DFT results

We ran r2SCAN on HfNi4As2 (#136) and found that its unscreened plasma frequency is 3.39 eV, its rms band velocity at the Fermi level is 2.55 ×10⁵ m/s, its electrical resistivity times electron MFP is 12.3 ×10⁻¹⁶ Ω m², its minimum plasma frequency is 3.09 eV, its maximum plasma energy ħω_p is 3.93 eV and its resistivity–mean free path product along the best axis is 9.34 ×10⁻¹⁶ Ω m².